At the r²SCAN + spin-orbit coupling level, monoclinic Rb₃Cu₈S₆ in C2/m (relaxed using the r2SCAN functional, b the shortest axis and a the longest) shows an average Fermi velocity of 2.14 ×10⁵ m/s. According to r²SCAN + spin-orbit coupling, hexagonal YNiP in P6₃/mmc (at the r2SCAN equilibrium geometry) has an average Fermi velocity of 4.38 ×10⁵ m/s.